{"formula": "Al2VO4(PO4)", "sg": "P3121", "xc": "r2SCAN+U", "formation energy [eV/atom]": -2.85}
{"formula": "barium manganese arsenide (Ba2Mn3As4)", "sg": "Cmmm", "xc": "HSE06", "theoretical band gap [eV]": 0.33}
{"formula": "cesium iron oxide (Cs3FeO3)", "sg": "P-62m", "xc": "r2SCAN", "volume [Å³/atom]": 25.4}
{"formula": "barium magnesium cobalt oxide (Ba2MgCoO6)", "sg": "Fm-3m", "xc": "r2SCAN", "volume [Å³/atom]": 12.5}
{"formula": "lepidocrocite-type VO(OH)", "sg": "Cmc21", "xc": "r2SCAN+rVV10", "volume [Å³/atom]": 9.1}
{"formula": "bismuth magnesium telluride (Bi2MgTe4)", "sg": "P3m1", "xc": "r2SCAN+rVV10", "volume [Å³/atom]": 34.6}
{"formula": "CrV4O5", "sg": "C2/m", "xc": "r2SCAN+U", "volume [Å³/atom]": 10.7}
{"formula": "cesium beryllium vanadium sulfide (CsBeVS4)", "sg": "I-4", "xc": "r2SCAN+rVV10", "volume [Å³/atom]": 25.0}
{"formula": "Zr5S9Cl2", "sg": "C2/m", "xc": "r2SCAN+rVV10", "exfoliation energy [meV/Å²]": 15.8}
{"formula": "K4NbSb3O12", "sg": "R-3m", "case": "compare: mixture", "xc": "LDA", "volume in LDA [Å³ per atom]": 14.16, "formation energy in LDA [eV per atom]": -2.124}
{"formula": "TiO2(B)", "sg": "C2/m", "xc": "r2SCAN+U", "density [g/cm³]": 3.70, "energy above competing phases [meV/atom]": 7, "measured": "density = 3.73 g/cm³ (TiO2(B), monoclinic)"}
{"formula": "CsRuO3", "sg": "P-6m2", "xc": "r2SCAN", "magnetic moment [μB/atom]": 0.00}
{"formula": "yttrium nickel silicide (YNi12Si6)", "sg": "R-3m", "xc": "PBE", "volume [Å³/atom]": 12.7}
{"formula": "sodium iron oxide (NaFeO3)", "sg": "R-3", "xc": "PBE", "density [g/cm³]": 3.71, "cohesive energy [eV/atom]": 4.42}
{"formula": "sodium strontium technetium oxide (NaSrTc2O6)", "sg": "I-42m", "xc": "r2SCAN", "density [g/cm³]": 5.68, "energy above competing phases [meV/atom]": 3, "cohesive energy [eV/atom]": 5.34, "states at Fermi level [per eV per atom]": 0.44}
{"formula": "Al2SeS2", "sg": "C2/m", "xc": "HSE06", "magnetic moment [μB/atom]": 0.00}
{"formula": "KMnOCl2", "sg": "I4/mcm", "xc": "r2SCAN+U", "magnetic moment [μB/atom]": 0.00}
{"formula": "copper magnesium scandium selenide (Cu2MgScSe4)", "sg": "I-42m", "xc": "PBE", "magnetic moment [μB/atom]": 0.00}
{"formula": "calcium osmium rhodium boride (CaOsRh2B2)", "sg": "Cmmm", "xc": "r2SCAN", "formation energy [eV/atom]": -0.51}
{"formula": "PbS", "sg": "I41/amd", "xc": "r2SCAN+rVV10", "magnetic moment [μB/atom]": 0.00}
{"formula": "K(AsF6)Kr2", "sg": "Fm-3m", "xc": "r2SCAN", "formation energy [eV/atom]": -2.08}
{"formula": "intermetallic Li6MgSn2", "sg": "P-3m1", "xc": "r2SCAN", "density [g/cm³]": 3.13, "cohesive energy [eV/atom]": 2.35, "states at Fermi level [per eV per atom]": 0.13}
{"formula": "Tl4Pb3Te2Se3", "sg": "R-3m", "xc": "HSE06", "theoretical least direct gap [eV]": 0.81}
{"formula": "Mg4Ni2SiO8", "sg": "I4/mmm", "xc": "r2SCAN+U", "density [g/cm³]": 4.32}